Compound, Space group, Case, Theory, Remark, "Q (V_Ru mechanism, equilibrium, Ru-rich, from the most stable site) [eV]", "Equilibrium activation energy Q for diffusion via Al vacancies in the Ru-rich limit, measured from its lowest-energy site [eV]", "Equilibrium activation energy Q for diffusion via Ru vacancies in the Al-rich limit, measured from its lowest-energy site [eV]", "Q (V_Al mechanism, equilibrium, Al-rich, from the most stable site) [eV]"
Ru-Al compound RuAl, Pm-3m, "Fe in solid solution, Δμi ≤ 0 and vacancy E_f ≥ 0 as the only bounds on the rich limits, no limits from other compounds", DFT-r2SCAN, this method missed its lab check; this route is in doubt, 4.58, 6.25, 2.57, 9.94